PBE+D3 predicts that Bi2Te3 [R-3m] (-1.2% biaxial strain in the (0001) plane) has an elastic strain energy of 2.084 meV/atom and an average in-plane stress (tensile positive) of -0.811 GPa.
PET-MAD-S 1.6 (machine-learned potential) predicts that In2Ga3N2As3 [#44] (+0.5% uniaxial strain along [100]) has an elastic strain energy of 0.175 meV/atom and a uniaxial stress (tension positive) of 0.572 GPa.
PET-OMat-S (machine-learned potential) gives tetragonal KNbO3 (-0.8% biaxial strain in the (001) plane) an elastic strain energy of 1.300 meV/atom and an average in-plane stress (tensile positive) of -1.725 GPa.
PET-OMat-S (machine-learned potential) gives SrYCo4C4 [#22] (-2% biaxial strain in the (001) plane) an elastic strain energy of 6.871 meV/atom and an average in-plane stress (tensile positive) of -4.658 GPa.